Compound	Case	Method	Remark	Harmonic wavenumber [cm-1]
otherwise hydrogen-terminated Si(110) surface	gain peak (mostly the Si-H stretch of SiH bonded to three Si) in the infrared difference spectrum (after less before, reacting groups only, field normal to the surface, 20 cm-1 line width) of the step Cl* + H* → HCl(g) (at two bonded surface atoms (Si-Cl and Si-H)), computational cell 1.3 nm² in area	r²SCAN+rVV10	the product may have lower forms	2139